Simulation summary

With GW (G0W0@r²SCAN), we obtain for sulfurous anhydride (space group Aea2) (at 1 gigapascals) a computed minimum direct energy gap of 7.215 eV. Calculations on Hf3PO (space group Cmcm) with GGA-PBEsol yield an enthalpy of formation of -1.67 eV per atom.